First-principles data

Q: What does HSE give for CuMg15Ni16O32 (I4/mmm)?
A: The calculated VBM–CBM gap is 3.51 eV.

Q: What does r²SCAN give for cubic Cr2Ti (Fd-3m)?
A: The formation enthalpy is 0.08 eV per atom.

Task: estimate the r²SCAN result for orthorhombic GaBe2Si2N5 (C222_1).
Answer: theoretical density 3.98 g/cc, energy relative to competing phases 38 meV/atom and cohesive energy of the solid 5.57 eV per atom

Task: estimate the the study of a defect (r2SCAN+rVV10, along one configuration coordinate) result for C on N's site in GaAlN2 (Pna21).
Answer: RT width of the acceptor PL band 0.52 eV and Huang-Rhys factor of the defect 7.9

Task: estimate the r2SCAN+rVV10 result for orthorhombic Ga4SbAs2P (Pmn2_1).
Answer: theoretical density 5.21 g/cc, energy relative to competing phases 30 meV/atom and cohesive energy of the solid 3.44 eV per atom

Q: What does r²SCAN give for neutral Vac(N) in rhombohedral Th3AsN3 (R-3) (remark: unsure)?
A: The change in total cell magnetization due to one vacancy is 0.00 Bohr magnetons.

Q: What does a calculation of Ce³⁺'s light (r2SCAN+U ΔSCF and a learned potential's force constants) give for rhombohedral YLaI2Cl4 (R32) (site: La1)?
A: The Ce³⁺ emission bandwidth at 300 K (each of the two bands) is 320 meV.

Q: What does r²SCAN give for the (0001) surface of TlPt2Se3 (P-3m1)?
A: The E_vac − E_VBM is 5.14 eV.

Task: estimate the r²SCAN result for tetragonal Au5HfY (P4/nmm).
Answer: net spin moment 0.00 Bohr magnetons per atom

Task: estimate the r²SCAN result for tetragonal ZnAgPd4I (P4/mmm).
Answer: formation enthalpy -0.10 eV per atom

Q: What does r²SCAN give for the (100) monoclinic Sr2SiO4 surface?
A: The E_surf is 0.97 J/m^2.

Q: What does GGA-PBEsol give for monoclinic MgYF5 (C2/c)?
A: The net spin moment is 0.00 Bohr magnetons per atom.

Task: estimate the r²SCAN result for a dilute Cu solute in TiTa2 (P42/mnm).
Answer: Cu solution energy E_sol -0.23 eV, Cu solution enthalpy at saturation 0.12 eV, relaxation volume of the Cu solute -3.6 Å^3 and solution enthalpy difference (at saturation minus from the element) 0.35 eV

Task: estimate the r2SCANh result for monoclinic W12RuMg11O48 (P2) (NM calculation).
Answer: V/N 10.8 Å3/atom

Task: estimate the r2SCAN+rVV10 result for monoclinic ordered Sc0.25Al0.75N (Cm).
Answer: theoretical density 3.34 g/cc, energy relative to competing phases 164 meV/atom and cohesive energy of the solid 5.99 eV per atom

Task: estimate the r²SCAN result for the (001) K2NiF4-type SnBa2O4 surface.
Answer: E_surf 0.55 J/m^2